Calculated properties

binary-encounter-Bethe (BEB) theory on G0W0 levels//ωB97X-D3(BJ) run on gaseous CdH, name: cadmium monohydride (remark: not checked against measurements) finished: electron-impact ionization rate constant (Maxwellian EEDF, T_e = 2 eV) = 5.7e-16 m³/s, electron-impact ionization rate constant (Maxwellian EEDF, T_e = 3 eV) = 2.9e-15 m³/s, electron-impact ionization rate constant (Maxwellian EEDF, T_e = 5 eV) = 1.3e-14 m³/s, electron-impact ionization rate constant (Maxwellian EEDF, T_e = 10 eV) = 4.9e-14 m³/s
binary-encounter-Bethe (BEB) theory on G0W0 levels//ωB97X-D3(BJ) run on gaseous Cu(acac)(NH3), name: (acetylacetonato)(ammine)copper (remark: not checked against measurements) finished: electron-impact ionization rate constant (Maxwellian EEDF, T_e = 2 eV) = 1.1e-15 m³/s, electron-impact ionization rate constant (Maxwellian EEDF, T_e = 3 eV) = 6.5e-15 m³/s, electron-impact ionization rate constant (Maxwellian EEDF, T_e = 5 eV) = 3.5e-14 m³/s, electron-impact ionization rate constant (Maxwellian EEDF, T_e = 10 eV) = 1.7e-13 m³/s
binary-encounter-Bethe (BEB) theory on G0W0 levels//ωB97X-D3(BJ) run on gaseous FeCl2, name: iron dichloride (remark: not checked against measurements) finished: electron-impact ionization rate constant (Maxwellian EEDF, T_e = 2 eV) = 1.8e-16 m³/s, electron-impact ionization rate constant (Maxwellian EEDF, T_e = 3 eV) = 1.8e-15 m³/s, electron-impact ionization rate constant (Maxwellian EEDF, T_e = 5 eV) = 1.3e-14 m³/s, electron-impact ionization rate constant (Maxwellian EEDF, T_e = 10 eV) = 7.1e-14 m³/s
binary-encounter-Bethe (BEB) theory on G0W0 levels//ωB97X-D3(BJ) run on gaseous MnI3, name: manganese triiodide (remark: not checked against measurements; spin-contaminated) finished: electron-impact ionization rate constant (Maxwellian EEDF, T_e = 2 eV) = 1.1e-15 m³/s, electron-impact ionization rate constant (Maxwellian EEDF, T_e = 3 eV) = 7.5e-15 m³/s, electron-impact ionization rate constant (Maxwellian EEDF, T_e = 5 eV) = 4.1e-14 m³/s, electron-impact ionization rate constant (Maxwellian EEDF, T_e = 10 eV) = 1.8e-13 m³/s
binary-encounter-Bethe (BEB) theory on G0W0 levels//ωB97X-D3(BJ) run on gaseous CrMe, name: methylchromium (remark: not checked against measurements) finished: electron-impact ionization rate constant (Maxwellian EEDF, T_e = 2 eV) = 7.5e-16 m³/s, electron-impact ionization rate constant (Maxwellian EEDF, T_e = 3 eV) = 4.1e-15 m³/s, electron-impact ionization rate constant (Maxwellian EEDF, T_e = 5 eV) = 1.9e-14 m³/s, electron-impact ionization rate constant (Maxwellian EEDF, T_e = 10 eV) = 7.7e-14 m³/s
binary-encounter-Bethe (BEB) theory on G0W0 levels//ωB97X-D3(BJ) run on gaseous [LiH]2, name: lithium hydride dimer (remark: not checked against measurements) finished: electron-impact ionization rate constant (Maxwellian EEDF, T_e = 2 eV) = 7.5e-16 m³/s, electron-impact ionization rate constant (Maxwellian EEDF, T_e = 3 eV) = 4.2e-15 m³/s, electron-impact ionization rate constant (Maxwellian EEDF, T_e = 5 eV) = 1.9e-14 m³/s, electron-impact ionization rate constant (Maxwellian EEDF, T_e = 10 eV) = 6.5e-14 m³/s
binary-encounter-Bethe (BEB) theory on G0W0 levels//ωB97X-D3(BJ) run on gaseous TaCl(OEt), name: chloro(ethoxo)tantalum (remark: not checked against measurements; a ground state's spin is unsure; spin-contaminated) finished: electron-impact ionization rate constant (Maxwellian EEDF, T_e = 2 eV) = 1.3e-15 m³/s, electron-impact ionization rate constant (Maxwellian EEDF, T_e = 3 eV) = 6.8e-15 m³/s, electron-impact ionization rate constant (Maxwellian EEDF, T_e = 5 eV) = 3.3e-14 m³/s, electron-impact ionization rate constant (Maxwellian EEDF, T_e = 10 eV) = 1.4e-13 m³/s
binary-encounter-Bethe (BEB) theory on G0W0 levels//ωB97X-D3(BJ) run on gaseous Fe(C2Me2)(CO)4, name: (2-butyne)tetracarbonyliron (remark: not checked against measurements) finished: electron-impact ionization rate constant (Maxwellian EEDF, T_e = 2 eV) = 8.2e-16 m³/s, electron-impact ionization rate constant (Maxwellian EEDF, T_e = 3 eV) = 5.2e-15 m³/s, electron-impact ionization rate constant (Maxwellian EEDF, T_e = 5 eV) = 3.1e-14 m³/s, electron-impact ionization rate constant (Maxwellian EEDF, T_e = 10 eV) = 1.6e-13 m³/s